Computed values

CuCe2CsS4 in Cmcm
functional: r2SCAN+rVV10
distance to the next valence band of its spin: 0.00 eV
distance to the valence top of the other spin: 0.02 eV

AlTlK2F6 in R-3
functional: r²SCAN
field gradient Vzz (Al): 0.00 ×10²¹ V/m²
field gradient Vzz (F): 6.22 ×10²¹ V/m²
field gradient's asymmetry (F): 0.07

Y3RhPt2In2Ge in Amm2
functional: r²SCAN
nearest neighbours (Rh–Ge): 2.50 Å
nearest neighbours (Rh–In): 2.80 Å
nearest neighbours (Pt–Ge): 2.84 Å
nearest neighbours (Y–Rh): 2.90 Å
nearest neighbours (Y–Pt): 2.94 Å

CmSb3S6 in P21/m
functional: r2SCAN+rVV10
mean Bader basin volume (Cm): 18.7 Å³
mean Bader basin volume (Sb): 23.2 Å³
mean Bader basin volume (S): 26.5 Å³